DFT results

* rhombohedral YScC (R3): DFT (r2SCAN) volume 21 Å³ per atom
* monoclinic CaPbV2O8 (Cc): r2SCAN+U density 4.98 g/cm³, energy above competing phases 78 meV/atom
* tetragonal Ba2TmCu3O6 (P4/mmm): DFT (r2SCAN) (remark: 4f moments left out) largest atomic moment 0.49 μB, magnetisation 0.00 T, lead of parallel spins over the best other order -62 meV per magnetic atom
* trigonal Li4PtAg4Sn3 (P3m1): DFT (r2SCAN) formation energy -0.3 eV per atom
* orthorhombic Nb2MnFeSi2 (Pmc2_1): DFT (r2SCAN) formation energy -0.6 eV per atom
* cubic LiCu6O8 (Fm-3m): DFT (r2SCAN) (remark: the magnetic order is undecided) largest atomic moment 0.32 μB, magnetisation 0.20 T, size of the spin polarisation at Fermi level 65 %, lead of parallel spins over the best other order 3 meV per magnetic atom
* monoclinic Zr19N20 (P2_1/m): DFT (r2SCAN) volume 12 Å³ per atom
* Y4Zr3N8 (P4132): hybrid DFT (HSE06) computed band gap 1.8 eV
* tetragonal Ti2Fe4BeAl(001) (P4/mmm): DFT (r2SCAN) surface energy 2.0 J/m²
* Ba2Nb4O7 (P4/mmm): DFT (r2SCAN) surface energy of the lowest termination of the easiest face 0.40 J/m², work function of the lowest termination of the easiest face 1.07 eV
* monoclinic Cu16Zn8Sn7GeTe7Se24S (Cm): HSEsol magnetic moment 0.0 μB per atom
* monoclinic LaTh3Ru4 (P2_1/m): DFT (r2SCAN) mean surface energy of the equilibrium shape 1.02 J/m², share of the equilibrium shape on its main form of face 38 %, flatness of the equilibrium shape 1.57, elongation of the equilibrium shape 1.05, sphericity of the equilibrium shape 0.88, formation energy of a 5 nm particle -0.240 eV per atom